Computed values

tetragonal SnZn3Ag4Sr2 (No. 115)
functional: r²SCAN
N(E_F) with SOC: 0.43 per eV per atom

trigonal Sn2Nb4CN (No. 164)
functional: r²SCAN
N(E_F) with SOC: 0.42 per eV per atom

Mg5Pt4Ga (P4/mmm)
functional: r²SCAN
N(E_F) with SOC: 0.35 per eV per atom

tetragonal IrMoZr2 (No. 123)
functional: r²SCAN
N(E_F) with SOC: 0.68 per eV per atom

tetragonal Zr2Hf2O (No. 123)
functional: r²SCAN
N(E_F) with SOC: 0.67 per eV per atom
E_coh (SOC): 6.37 eV atom⁻¹

cubic Ir6Ti2B (No. 225)
functional: r²SCAN
N(E_F) with SOC: 0.33 per eV per atom
E_coh (SOC): 6.72 eV atom⁻¹

Ce3N2Te2 (C2/m)
functional: r²SCAN
N(E_F) with SOC: 1.58 per eV per atom

orthorhombic GaRu4Hf3 (No. 47)
functional: r²SCAN
N(E_F) with SOC: 0.30 per eV per atom